First-principles data

When K4Pb2S2TeSe (Pm) is calculated with r²SCAN, the V/N is 38.0 A^3/atom. We ran OFR2 on PbSnRh₁₀ (#12) and found that its V/N is 14.7 A^3/atom. We ran PET-OMAD-S+D3(BJ) (machine-learned potential) on SiSeS (I212121) (remark: doubtful: it relaxed to a cell whose proportions differ from the given one's by over 8%) and found that its V/N is 21.7 A^3/atom. We ran LDA on Pb3Si5 (I-42m) and found that its V/N is 26.5 A^3/atom. When ZrTiAg (I4mm) (+2% uniaxial strain along [100]) is calculated with EAM (force field), the V/N is 19.6 A^3/atom. When Cu₂Ni₄FeMnN₂ (#139) is calculated with r2SCAN+rVV10 (remark: not the ground state), the V/N is 10.5 A^3/atom. When CoAgCuBr₄ (#82) (+3% uniaxial strain parallel to [110]) is calculated with CHGNet 0.3.0 (machine-learned potential), the V/N is 28.9 A^3/atom. We ran GGA-PBEsol on ordered Cs₀.₅K₀.₅LiO (#8) and found that its V/N is 17.7 A^3/atom.